We ran r²SCAN molecular dynamics on the aluminum recoil atom in aluminum nitride (AlN) (space group P6_3mc) (wurtzite phase, PKA bonded to 4 N, 192 atoms, T = 0 K, launched ~3° off [10-10] and 59° off the vector to a bonded neighbor, aimed to miss the N atom 3.6 Å ahead by 0.5 Å) (remark: not checked against measurements; a lower window of damage may have been missed; from the kinematics of one head-on collision with a free atom) and found that its threshold Xe ion energy for any lasting displacement damage is 164 eV and its E_min of electrons to transfer Ed (any surviving defect) is 685 keV.
When the oxygen recoil atom in hafnium oxide (HfO2) (m-phase baddeleyite, axes a < b < c, monoclinic angle 99°, bound to 3 Hf, 192-atom cell, 0 K, struck atom sent about 3° off [-100], 59° away from pointing at a bonded neighbour, with an impact parameter of 1.0 Å relative to the Hf atom 3.4 Å in front) is calculated with r²SCAN molecular dynamics (remark: this method missed its lab check in oxides; the pseudopotentials are a few % off in the closest collision; from the kinematics of one head-on collision with a free atom), the threshold Xe ion energy for any lasting displacement damage is 106 eV and the E_min of electrons to transfer Ed (any surviving defect) is 242 keV.
We ran r²SCAN molecular dynamics on the antimony recoil atom in gallium antimonide (GaSb) (space group F-43m) (PKA bonded to 4 Ga, 144-atom supercell, T = 0 K, recoil about 3° off [100] and 52° from the direction to a bonded neighbor, impact parameter 2.0 Å with the Ga atom 4.7 Å ahead) (remark: not checked against measurements; the atoms were still rearranging at a trajectory's end; from the kinematics of one head-on collision with a free atom) and found that its threshold Xe ion energy for any lasting displacement damage is 12.5 eV and its E_min of electrons to transfer Ed (any surviving defect) is 474 keV.
We ran r²SCAN molecular dynamics on the silicon recoil atom in Si2N2O (sinoite structure, c < b < a, PKA bonded to 3 N and 1 O, 200-atom cell, 0 K, recoil along [-1 0.3 -0.33], 23° from the nearest bond direction, impact parameter 0.6 Å to the O atom 1.5 Å ahead) (remark: this method missed its lab check in oxides; from the kinematics of one head-on collision with a free atom) and found that its threshold Xe ion energy for any lasting displacement damage is 53.6 eV and its E_min of electrons to transfer Ed (any surviving defect) is 306 keV.
We ran r²SCAN molecular dynamics on a recoiling O atom in MgO (space group Fm-3m) (bonded to 6 Mg, 184-atom cell at 0 K, kicked about 3° off [211], 33° from pointing at a bonded neighbour, on a line that passes 1.1 Å from the Mg atom 1.8 Å ahead) (remark: this method missed its lab check in oxides; from the kinematics of one head-on collision with a free atom) and found that its threshold Xe ion energy for any lasting displacement damage is 106 eV and its E_min of electrons to transfer Ed (any surviving defect) is 242 keV.